DFT results

At the PBEsol level, the (100) facet of GePt2Si [Pmma, orthorhombic] (film thickness 4.9 Å) shows a work function of 5.0 eV.
At the rev-vdW-DF2 level, a two-dimensional structure of AsCoINi [P3m1, trigonal] (1-layer slab) (remark: doubtful) shows a work function of 3.9 eV.
According to PBEsol+D3(BJ), Zn4Te3Se [P-43m] has a Poisson's ratio (Hill average) of 0.321, a longitudinal speed of sound in a polycrystal of 3.874 km/s, a transverse speed of sound in a polycrystal of 1.989 km/s and an elastic Debye temperature of 222.6 K.
At the PET-MAD-S 1.6 (machine-learned potential) level, the (10-10) surface of PtCuSn2 [P-3m1] (3.5 Å film) shows a surface energy of 0.9 J/m².
According to LDA, Al2AsIn3P4 [R3m, rhombohedral] has a lattice constant a of 4.040 Å, a lattice constant c of 49.55 Å, a density of 4.249 g/cm³, a mean distance to the nearest neighbour of 2.431 Å and a shortest distance between two atoms of 2.345 Å.
At the LDA level, the (11-20) surface of InGaAsSb [P3m1] (6.4 Å film) shows an electron affinity of 4.8 eV.
According to PET-OMat-S (machine-learned potential), OsRuP4 [P21/c] has a volume of 15 Å³ per atom.
According to PBEsol, a neutral Cs vacancy in CdCs2F6Pb [Fm-3m, cubic] (vs. pure elements, 40 atoms/cell) has a defect formation energy of 4.4 eV.
At the r²SCAN level, C2N2Nb3Ta [I4/mmm, tetragonal] shows an energy of formation of -0.9 eV per atom.
According to PBEsol+D3, a two-dimensional structure of MgIn2Se4 (magnesium indium selenide) [R-3m, rhombohedral] (1-layer slab) has an ionization potential of 5.3 eV.
According to RPBE, the (11-20) facet of BiO3Ru [R3c, rhombohedral] (film thickness 5.8 Å) has a work function of 4.2 eV.
According to r²SCAN, F4Li3Na [Pm-3m, cubic] has a calculated band gap of 8.9 eV.
According to PBE, CdO3Zn2 [Cm, monoclinic] has an energy of formation of -1.2 eV per atom.
At the PBE+D3(BJ) level, a sheet of BiInSb2Te6 [Cm] (2 layers) shows a cleavage energy of 0.5 J/m².
At the PBEsol level, a Cr dopant on a Re site in MgReTaZn [F-43m, cubic] (substitution level 1/8) shows a density of states within about 0.4 eV of the Fermi level of 0.624 states/eV per atom.
According to PBE, a neutral Se vacancy in a sheet of Ga2SSe (vs. pure elements, 36 atoms/cell) has a defect formation energy of 2.4 eV.